{"compound": "Ti2RhPt", "space_group": "P4/mmm", "method": "r2SCAN", "⟨V_Bader⟩(Ti) [Å3]": 9.7, "⟨V_Bader⟩(Rh) [Å3]": 19.0, "⟨V_Bader⟩(Pt) [Å3]": 21.8}